formula, case, theory, remark, Δ_rH(298 K) [eV]
reaction Ir(hfac)(CO)2(g) + 1/4 B2H6(g) → Ir(s) + 1/2 BH2OC(CF3)(CHC(CF3)(O))(g) + 1/2 Hhfac(g) + 2 CO(g), "Hhfac: hexafluoroacetylacetone (enol), hfac: hexafluoroacetylacetonate", ωB97M(2) with measured sublimation enthalpies, the same calculation in ωB97M-V missed its lab check, 0.92